| Compound | System | Method | Al-I bond distance (bond that forms during the reaction) [angstrom] | Mayer bond index of the Al-I bond that the reaction creates |
|---|---|---|---|---|
| post-reaction complex for the gas-phase ligand metathesis Ta(CH3)3I2 + Al(CH3)3 → Ta(CH3)4I + Al(CH3)2I | calculated as a singlet | ωB97X-D3(BJ) | 2.62 | 0.64 |